Computed values

| Crystal | Space group | System | Method | Remark | Result |
|---|---|---|---|---|---|
| bare (100) face of TiN | - | C atom (in C4H10O3P; bonded to 3 H and C) of reacted BuPO3H2 (split into C4H10O3P (on Ti) and H (on Ti)), at a coverage of 0.56/nm² | PBEsol ΔSCF on r²SCAN+rVV10 geometries | not checked against measurements; other products may be lower; the hole is probably overscreened in this small cell; a charge-transfer final state, so the main line may lie higher | core-level C 1s binding-energy shift (relative to C bonded to 3 H and C in gaseous BuPO3H2, after adding the adsorbate-free surface's work function) -1.57 eV |
| single manganese adatom at the B-type step edge, with its triangular microfacet, on platinum (111) | - | - | r²SCAN+rVV10 | this method missed its lab check on metal adatoms; the slab's magnetism may be an artefact | atomic adsorption energy at the ascending step edge, relative to the free atom (negative if bound) -4.908 eV |
| wurtzite OZn | P63mc | Zn monovacancy paired with a S dopant on an O site, charge +1, spin 1/2, about C1 symmetry, nucleus: O with 4 Zn at 1.92 to 1.99 Å, 3.15 Å from the atom with the most spin | PBEsol on HSE06 geometries | - | isotropic hyperfine interaction with the oxygen-17 nucleus -5.62 MHz; electron–nuclear dipolar coupling constant T for ¹⁷O (A∥ = A_iso + 2T) -3.71 MHz; ¹⁷O C_Q -0.35 MHz; site spin magnetisation (Voronoi-cell integration) 0.022 electrons |
| W | Pm-3n | A15 structure, uniaxial tension along [110], all other stress components relaxed | DFT-r2SCAN | - | smallest Christoffel matrix eigenvalue ρv² over all directions at 10% tensile strain 73.2 GPa; smallest Christoffel matrix eigenvalue ρv² over all directions at 15% tensile strain 53.4 GPa |
| amorphous indium zinc oxide with an atomic In:Zn ratio of 5:1 | - | O atom (bonded to 4 In at 2.10 to 2.31 Å), melt-quench model no. 6, without defects | HSE06 on r²SCAN geometries | such values missed their lab check; a learned potential made the glass | nuclear quadrupole coupling constant C_Q of ¹⁷O -2.17 MHz |
| w-AlN | - | Ti dopant on an Al site paired with an O dopant on a N site, charge -1, spin 3/2, about C1 symmetry, nucleus: Ti with 3 N at 2.06 to 2.21 Å and 1 O at 2.16 Å, part of the defect and with the most spin | PBEsol on HSE06 geometries | - | site spin magnetisation (Voronoi-cell integration) 1.760 electrons |
| gas-phase protolysis SiH3N(CH3)2 + CH3CH(CH3)OH → SiH2(N(CH3)2)(OCH(CH3)2) + H2 | - | - | PBE0-D3(BJ)//ωB97X-D3(BJ) | the same calculation in ωB97M-V missed its lab check on activation energies | enthalpic barrier at 298 K from infinitely separated reactants along the singlet reaction path 98.6 kJ mol⁻¹ |
| O interstitial in an amorphous In-Ga mixed oxide (In:Ga = 1:1 by moles of metal) | - | mean of the values at the individual sites | DD-PBE0 | a learned potential made the glass; not checked against measurements; it may sooner change its charge at most sites; a lower hop is often missed | lowest single-hop barrier (charge 0, the O-O bond passes to another pair of O) 1.29 eV |
| amorphous indium zinc oxide with an atomic In:Zn ratio of 2:1 | - | Zn atom (bonded to 4 O; 3.78 Å from the defect) at interstitial H (charge +1; as a hydroxyl; nearest metals Zn at 2.4 Å, Zn at 2.5 Å, Zn at 2.5 Å, In at 2.8 Å and Zn at 2.9 Å) | HSE06 on r²SCAN geometries | such values missed their lab check; a learned potential made the glass | C_Q (e²qQ/h) of ⁶⁷Zn 20.9 MHz |
| Ir(CH2CHCH2)3/SiH2I2 thermal ALD process for IrSi on Si-terminated IrSi(011) (b < a < c) | - | doses: 10 Pa for 2 s then 100 Pa for 10 s, with 5 s purges | a mean-field microkinetic model on RPBE//rev-vdW-DF2 (worse than guessing on published processes) | this model missed its lab check; growth from the precursor alone may be false; the model has no sink for the precursor's carbon, so any that stays limits growth; some by-products' volatility is assumed; no growth of IrSi; that may be false, as this functional puts deposition too far uphill | net Ir GPC at 100 °C 0.00 atoms/nm²; net Si GPC at 100 °C 0.012 atoms/nm² |
| freestanding (0001)-oriented film of wurtzite ZnO (P63mc, 7 cation layers thick) | - | 2×2 cell, with 2 × (OH⁻ added on the positive face and H⁺ added on the negative face), doped with 1 Ga for Zn and 1 N for O per 36 Å² cell, dopants in the outermost cation layer at the polarization's negative face | LDA on r²SCAN+rVV10 geometries | not checked against measurements; sensitive to the arrangement of H | dopant-induced shift in the vacuum-level step ΔE_vac (P+ surface minus P− surface) 0.02 eV |
| gas-phase conversion of SiH2I2 to SiH2IOC(CH3)(O) via protonolysis by CH3C(O)OH with release of HI | - | - | CCSD(T)//ωB97X-D3(BJ) | - | enthalpy change from reactants to products at 298 K -12.1 kJ mol⁻¹ |